Simulation summary

When an O vacancy near the interface of amorphous HfO2 on amorphous In3GaZn2O8 (0.8 Å into the amorphous HfO2 from interface 1, total charge 0, reaction: the O vacancy + H2 → 2 H on its cations) is calculated with r2SCAN (remark: one path at one site in one model; may include a change elsewhere in the stack; only H's modes are counted; not checked against measurements), the zero-point correction to the forward barrier (with hydrogen) is -0.201 eV, the zero-point correction to the forward barrier (with deuterium) is -0.142 eV, the zero-point correction to the reverse barrier (with hydrogen) is -0.117 eV, the zero-point correction to the reverse barrier (with deuterium) is -0.083 eV, the zero-point correction to the reaction energy (with hydrogen) is -0.084 eV and the zero-point correction to the reaction energy (with deuterium) is -0.059 eV.

We ran r2SCAN on B migration by the interstitial mechanism in TiSi [Pnma] (at the highest saddle for diffusion in three dimensions, B next to 3 Si and 2 Ti) and found that its shortest B-Si distance is 1.94 Å, its shortest B-Ti distance is 1.99 Å, its distance of B from the nearest ideal Ti site is 1.66 Å and its length of B's hop is 2.81 Å.

When gallium-site nickel in GaN (neutral, 3 unpaired electrons, averaged over directions) is calculated with PBEsol (partly with r2SCAN force constants) + T-matrix and Boltzmann transport (remark: the same calculation in r2SCAN missed its lab check; leaves out scattering by the defect's spin or reorientation), the threshold defect concentration (lowering the lattice thermal conductivity at 300 K by 10%) is 7.1e+19 cm⁻³.

When a C atom (bonded to 3 C and Ru; one of 2 alike) of intact adsorbed tricarbonyl(2,3-dimethylbutadiene)ruthenium on HfO2(-111) (monoclinic, hydroxylated, 2.3 terminal OH nm⁻² + 2.3 bridging OH nm⁻²) (coverage 0.76 per nm²) is calculated with PBEsol ΔSCF on r2SCAN+rVV10 geometries (remark: its lab check passed, but had no case like this), the core-level C 1s binding energy (from the vacuum level of the adsorbate-free surface, calibrated to one measured line) is 290.94 eV.

We ran r2SCAN+rVV10 on wurtzite Al0.75Sc0.25N doped with 16.7% La on the cation sites ((0001) film at +2% biaxial strain, one quasi-random Al28Sc12La8N48 cell) (remark: not checked against measurements) and found that its lattice constant a is 3.431 Å and its lattice constant c is 5.092 Å.

When the gas-phase dissociation Ga(NHMe)3⁺ → Ga(NHMe)2⁺ + NHMe is calculated with ωB97M-V//ωB97X-D3(BJ) (remark: not checked against measurements), the dissociation energy at 0 K is 1.92 eV.

We ran r2SCAN on HSE06 geometries on the boron-fluorine pair (B_Si–F_i) in alpha-quartz SiO2 [P3221] (charge -1, spin 1/2, about C1 symmetry, nucleus: Si with 5 O at 1.64 to 1.84 Å, 1.84 Å from the atom with the most spin) (remark: the isotropic part lacks core polarization) and found that its isotropic ²⁹Si hyperfine coupling a is 48.2 MHz and its axial ²⁹Si hyperfine coupling b (A∥ = a + 2b) is -1.90 MHz.

We ran r2SCAN molecular dynamics on one impact of a neutral 6.8 eV Xe atom on uncovered Pt(111) substrate (incident at 30° from the normal, on a line that passes 1.27 Å from Pt at the top and 1.59 Å from Pt at the top, slab at 0 K, depths below the host's highest atom, negative above it) (remark: one trajectory, not a mean) and found that its kinetic energy of the slab (at 120.9 fs) is 2.34 eV, its kinetic energy of the slab (at 156.9 fs) is 1.90 eV, its kinetic energy of the slab (at 192.9 fs) is 1.69 eV, its kinetic energy of the slab (at 228.9 fs) is 1.57 eV, its kinetic energy of the slab (at 300.9 fs) is 1.67 eV and its kinetic energy of the slab (at 336.9 fs) is 2.13 eV.

When TMA adsorbed on Ge(100)-(2×1) with one H on each dimer atom (coverage 0.78 per nm², intact) is calculated with HSE06-D3//r2SCAN+rVV10 (remark: not checked against measurements), the adsorption energy (against half a free Al2Me6 molecule) is -0.18 eV.

We ran transition-state theory on rev-vdW-DF2//r2SCAN+rVV10 on the reaction O-SiH2(NEt2)* + H2O → O-SiH2(OH)* + HNEt2 (co-reactant's ligand exchange; following O-H* + SiH2(NEt2)2 → O-SiH2(NEt2)* + HNEt2; the grafted Si is bonded to one O of the surface) on OH-covered a-InGaZnO4 with 6.9 OH nm⁻² (1.16 nm² cell) (remark: r2SCAN+rVV10 missed its lab check on barriers; a lower path may exist; one patch of a glass that a learned potential made) and found that its log10 of the rate of crossing the barrier in s⁻¹ (from the gas at 1 Torr, per free site, 100 °C) is 0.7, its log10 of the rate of crossing the barrier in s⁻¹ (from the gas at 1 Torr, per free site, 200 °C) is 0.8, its log10 of the rate of crossing the barrier in s⁻¹ (from the gas at 1 Torr, per free site, 300 °C) is 0.8, its log10 of the rate of crossing the barrier in s⁻¹ (from the gas at 1 Torr, per free site, 400 °C) is 0.8, its log10 of the rate constant of crossing the barrier in s⁻¹ (from the adsorbed state, 100 °C) is 2.1 and its log10 of the rate constant of crossing the barrier in s⁻¹ (from the adsorbed state, 200 °C) is 4.1.

We ran rev-vdW-DF2 on the reaction Si2H6* → SiH3SiH2* + H* on Si-terminated TaSi2(10-12) (remark: this method missed its lab check; an adsorbate has partly split; it probably has a faster way to split; the saddle is mainly another motion than the bond's breaking; further bonds break past the saddle) and found that its activation barrier from the adsorbed reactant is 0.17 eV.

We ran ωB97M-V/SMD//B3LYP-D4 with 12 explicit outer waters on aqueous [Fe(CN)3(H2O)3]⁻ (octahedral, quintet, ligand bound by 3 C; ligand, in any protonation state: cyanide) (remark: a species may have a lower form) and found that its total intrinsic atomic orbital charge on the outer waters is 0.04 e.